Simulation summary

Formula, Symmetry, Theory, Result
tetragonal AlBa2FO4Sr, No. 129, r2SCAN, density ρ 4.79 g cm⁻³; energy relative to the most stable decomposition products 160 meV per atom; atomization energy per atom 5.58 eV per atom
cubic manganese(I) chloride, No. 221, r²SCAN+U+rVV10, density ρ 3.49 g cm⁻³; energy relative to the most stable decomposition products 896 meV per atom
cubic BeMn, No. 221, r2SCAN, density ρ 5.24 g cm⁻³; energy relative to the most stable decomposition products 39 meV per atom; atomization energy per atom 3.65 eV per atom; DOS(E_F) 0.31 per eV per atom
Ca9Sb2As4O2, I4/m, r2SCAN, density ρ 3.61 g cm⁻³; energy relative to the most stable decomposition products 33 meV per atom; atomization energy per atom 4.13 eV per atom